Computed values

BaZrNi₈Sn₂ in Cmmm, No. 65 (-2.25% uniaxial strain along [100], other dimensions held) was studied in PBE, where its nearest-neighbor distance averaged over all atoms equals 2.537 Å, its d_min(Zr–first shell) equals 2.761 Å and its maximum distance from Zr to its first-shell neighbors equals 3.275 Å.
ScIn₃N₄ in Cm, No. 8 (+2.4% biaxial strain in the (001) plane) was studied in r²SCAN (remark: doubtful), where its directional harmonic mean hole mass ⟨1/mh*⟩⁻¹ equals 0.397 m_0.